Compound & Space group & Case & Functional & Remark & Result \\
\hline
ZrSi$_2$C$_3$ & Imm2, no. 44 & -3.6% equibiaxial strain in (100) & r²SCAN & - & strain energy 48.80 meV atom⁻¹; average in-plane stress (tensile positive) -18.48 GPa \\
SrBi$_2$Al$_2$O$_7$ & R32, no. 155 & - & PBEsol & doubtful & directionally averaged hole effective mass (harmonic mean) 3.896 m0 \\
Cs$_2$Rb$_2$BeAsP & R3m, no. 160 & +0.75% equibiaxial strain in (0001) & PBEsol & - & volume per atom 39 Å³ per atom \\
Cd$_3$Zn$_3$S$_4$Se$_2$ & P3m1, no. 156 & - & PBEsol & doubtful & orientationally averaged electronic relative permittivity ε$_r$,∞ 6.594; polarization-averaged long-wavelength refractive index 2.568 \\
NbRu$_5$ & Cmmm, no. 65 & - & r²SCAN & - & frequency of the lowest Γ-point optical mode (negative values denote imaginary frequencies) 114.9 cm-1 \\
CdSiN$_2$ & I-42d, no. 122 & at 10 gigapascals & vdW-DF & - & calculated energy band gap 2.0 eV \\
Ba$_3$Hg$_2$Cd$_2$As$_4$ & P-3m1, no. 164 & - & HSE06 & - & D(E) averaged from about 0.4 eV below to about 0.4 eV above E$_F$ 0.311 states/eV per atom \\
IrNiGe$_2$ & Pmc2$_1$, no. 26 & - & PBEsol & - & volume per atom 14 Å³ per atom \\
V$_5$Zn & Cmmm, no. 65 & - & r²SCAN & - & ρ(300 K) 45 μΩ-cm \\
Cd2SnO4 & Pbam & +1.2% shear strain between [001] and [010] & PBEsol & - & strain energy 0.298 meV atom⁻¹; shear stress 0.630 GPa \\
K$_2$BeGeTe$_4$ & I-4, no. 82 & - & r²SCAN & - & directionally averaged hole effective mass (harmonic mean) 0.484 m0 \\
Al2Ga3N4P & Imm2 & - & PET-OMat-S (machine-learned potential) & - & bulk modulus B$_0$ 140 GPa \\
SnSiGe2 & Pm & - & PBEsol & - & D(E) averaged from about 0.2 eV below to about 0.2 eV above E$_F$ 0.045 states/eV per atom \\
Hf$_2$ZrVN$_4$ & Pmmm, no. 47 & in the Hf$_2$ZrTiN$_4$ lattice & PBEsol+DMFT & - & calculated energy band gap 0.0 eV \\
Cd$_2$Al & P-62m, no. 189 & - & HSE06 & - & volume per atom 21 Å³ per atom \\
ordered Hg$_{0.75}$Zn$_{0.25}$S & R3m, no. 160 & - & Stillinger-Weber (force field) & - & frequency of the lowest Γ-point optical mode (negative values denote imaginary frequencies) 39.27 cm-1 \\
Sr$_2$Cu$_2$HgO$_2$Se$_2$ & I4/mmm, no. 139 & - & HISS & - & frequency of the lowest Γ-point optical mode (negative values denote imaginary frequencies) -105.8 cm-1 \\
YAu$_2$ & I4/mmm, no. 139 & - & LDA & - & volume per atom 20 Å³ per atom \\
SrB$_2$C$_2$ & P4/mbm, no. 127 & - & MACE-MPA-0 (machine-learned potential) & without LO-TO splitting & highest-frequency Γ mode without LO–TO splitting 1247 cm-1 \\
TiIrNiGe & I-4m2, no. 119 & - & PET-OMat-S (machine-learned potential) & - & single-crystal elastic constant C44 60.09 GPa; Poisson's ratio (Hill) 0.377 \\
AgAuCuVTe$_4$ & P222, no. 16 & - & PBEsol & without LO-TO splitting & highest-frequency Γ mode without LO–TO splitting 267 cm-1 \\
Hf3Nb3Au2 & R32 & - & BEEF-vdW & - & volume per atom 19 Å³ per atom \\
Al$_4$BP$_5$ & R3m, no. 160 & - & r²SCAN & - & ρ$_{calc}$ 2.409 g/cm³; avg. NN distance r$_{NN}$ 2.250 Å; cell parameter a 3.752 Å; unit-cell parameter c 46.41 Å; average distance from the Al site to its 4 nearest neighbors 2.338 Å \\
C15 CaRh$_2$ & - & - & HSEsol & - & D(E) averaged from about 0.2 eV below to about 0.2 eV above E$_F$ 0.713 states/eV per atom \\